Simulation summary

BEEF-vdW predicts that the (112̄0) face of AuBa₂O₂I (R3̄m) (d_slab = 6.5 Å) has an electron affinity χ of 2.44 eV. TPSSh predicts that CoFr₂F₆ (Fm3̄m) (remark: doubtful: the cells may be in different spin or electronic states, so their differences needn't come from the stated change) has a calculated largest eigenvalue gap in the neighborhood of the Fermi level of 1.450 eV, a calculated HOMO-LUMO gap of 0.999 eV and a highest spin moment of any atom of 0.836 Bohr magnetons. SevenNet-0 (machine-learned potential) predicts that Rh₇Nb₃ (C2/m) (remark: without LO-TO splitting) has a top zone-centre optical mode of 177 cm-1. CHGNet 0.3.0 (machine-learned potential) predicts that In₃AlW₄O₁₆ (P1̄) has an incompressibility of 160 GPa. hybrid DFT (HSE06) gives a carbon dopant on a nitrogen site (C_{N}) (next to 2 Ga and 4 Sc) in GaInSc₂N₄ (Pmmm) (1-in-16 replacement) (remark: doubtful: it includes the strain energy of another functional's geometry) a substitution energy of 4.45 eV. rVV10 predicts that Ga₂In₂S₃Te (P3m1) has a calculated HOMO-LUMO gap of 0.169 eV. DFT (PBEsol) predicts that a (001)-cut slab of AgBS₂ (thickness: approx. 9 Å, indexing: ordered cell) has a cell length a of 5.818 Å, a length of lattice vector b of 5.818 Å, an average nearest-neighbor distance ⟨dNN⟩ of 1.973 Å and a thickness excluding van der Waals radii of 8.483 Å. DFT (PBEsol) predicts that NiFe₈Y₂La (R3m) has a spin polarisation near the Fermi level of -32.01 %, a highest spin moment of any atom of 2.343 Bohr magnetons and an energy relative to the composition-weighted average of LaY₂Ni₉ and LaY₂Fe₉ in their R3̄m forms of 16.77 meV atom⁻¹.